1. Ga2AlB2N5 in R3m: vdW-DF-cx calculated band gap 2.8 eV
2. W₂VNb in No. 225: mBEEF calculated band gap 0.0 eV
3. Si₄GeSn₃ in No. 8: DFT-HSE06 (remark: doubtful) calculated band gap 0.3 eV
4. GaV₂C in No. 194, +3.6% uniaxial strain along [11-20], other dimensions held: DFT (LDA) calculated band gap 0.0 eV
5. Al₂GaAs₂Sb in No. 44, +1.2% biaxial strain in the (010) plane: PBEsol+D3(BJ) calculated band gap 1.1 eV
6. SnIn₂S in No. 122, -1.5% biaxial strain in the (001) plane: M06-2X calculated band gap 2.5 eV
7. Pb₂Sn₂Ni in No. 71: PBEsol+DMFT calculated band gap 0.0 eV
8. Mo₅Nb in No. 65, on the lattice of VMo5: HISS calculated band gap 0.0 eV